(110)-oriented Rh2CuAl surface (Fm-3m), 6.3 Å film by GGA-PBEsol -> near-Fermi-level density of states (DOS, window half-width ≈ 0.2 eV) 0.955 states/eV per atom
(101)-oriented CoPd4Al5 surface (P4/mmm), 11.6 Å film by HSE -> near-Fermi-level density of states (DOS, window half-width ≈ 0.2 eV) 0.305 states/eV per atom, spin polarisation of the electronic states near the Fermi level -0.08 %, max. atomic spin moment m_s 1.443 μB
TiNi2Sn (Fm-3m), (110) surface, 4.3 Å film by N12 -> near-Fermi-level density of states (DOS, window half-width ≈ 0.2 eV) 1.171 states/eV per atom
NbMoAl6 (C2/m), (010) surface, 9.7 Å film by HSE -> near-Fermi-level density of states (DOS, window half-width ≈ 0.2 eV) 0.189 states/eV per atom, spin polarisation of the electronic states near the Fermi level -4.93 %, max. atomic spin moment m_s 0.206 μB
(100)-oriented AuCu2NiSn2 surface (C2/m), 19.5 Å film by r²SCAN -> near-Fermi-level density of states (DOS, window half-width ≈ 0.2 eV) 0.380 states/eV per atom
RhAu4, (101) thin film, about 10 Å thick ({531} on the underlying cubic axes), with Ag for the outermost Au by HSE (remark: doubtful) -> near-Fermi-level density of states (DOS, window half-width ≈ 0.2 eV) 0.344 states/eV per atom
Ca3NiIn3Ge2 (P-62m), (10-10) surface, 18.9 Å film by DFT-LDA -> near-Fermi-level density of states (DOS, window half-width ≈ 0.2 eV) 0.482 states/eV per atom
Hf2RuSi2 (P4/mbm) by DFT-LDA -> near-Fermi-level density of states (DOS, window half-width ≈ 0.2 eV) 0.343 states/eV per atom
HfTaSi, (001) film, about 7 Å thick (on the ordered crystal's own axes), with Ti for the outermost Hf by WC -> near-Fermi-level density of states (DOS, window half-width ≈ 0.2 eV) 0.722 states/eV per atom
(100)-oriented Sc5GaTe4 surface (I4/m), 9.1 Å film by DFT-LDA -> near-Fermi-level density of states (DOS, window half-width ≈ 0.2 eV) 0.719 states/eV per atom
RuNbO4 (I41md), (110) surface, 7.2 Å film by r²SCAN -> near-Fermi-level density of states (DOS, window half-width ≈ 0.2 eV) 0.291 states/eV per atom, spin polarisation of the electronic states near the Fermi level -94.89 %, max. atomic spin moment m_s 0.754 μB
NbCuTe2 (P21/m) by r2SCAN+SOC -> near-Fermi-level density of states (DOS, window half-width ≈ 0.2 eV) 0.309 states/eV per atom
(010)-oriented Ir6Zn5Ge surface (Cmmm), 6.4 Å film by HSEsol -> near-Fermi-level density of states (DOS, window half-width ≈ 0.2 eV) 0.344 states/eV per atom
(010)-oriented MgZr3Pt2PdAl2 surface (Amm2), 12.4 Å film by r2SCAN+SOC -> near-Fermi-level density of states (DOS, window half-width ≈ 0.2 eV) 0.662 states/eV per atom
Ni2AuAgSn4 (C2/m), (010) surface, 6.1 Å film by r²SCAN -> near-Fermi-level density of states (DOS, window half-width ≈ 0.2 eV) 0.522 states/eV per atom
(010)-oriented Sc2MnFeCGe2 surface (Cm), 3.7 Å film by BLYP -> near-Fermi-level density of states (DOS, window half-width ≈ 0.2 eV) 0.668 states/eV per atom, spin polarisation of the electronic states near the Fermi level -4.26 %, max. atomic spin moment m_s 1.793 μB